* InTi3N2 (No. 194): DFT (r2SCAN) resistivity times mean free path 17.3 10⁻¹⁶ Ω m², resistivity times mean free path, along the best axis 15.7 10⁻¹⁶ Ω m², resistivity times mean free path, along the worst axis 22.0 10⁻¹⁶ Ω m², spin polarisation of the current, negative for the minority spin 0.00 %